Calculated properties

low-density amorphous InGaZnO4 (5.53 g/cm³), O atom (bonded to 1 In, 2 Ga and 1 Zn; 3.34 Å from the defect) at interstitial H (charge +1; as a hydroxyl; nearest metals Ga at 2.3 Å, Zn at 2.6 Å, Zn at 2.7 Å, Ga at 2.9 Å and In at 3.1 Å); r2SCAN meta-GGA (remark: such values missed their lab check; a learned potential made the glass); C_Q (e²qQ/h) of ¹⁷O: 2.91 MHz; ηQ: 0.75